The (11-20) surface plane of gallium aluminum indium phosphide GaAlInP3 (P3m1) (slab thickness = 4.0 Å) was studied in PBEsol+D3(BJ) (remark: doubtful: it includes the strain energy of another functional's geometry), where its γ_surf equals 0.89 J m-2.